{"formula": "LiFe2IO6", "sg": "R3", "xc": "HSE06", "V/N [A^3/atom]": 11.5}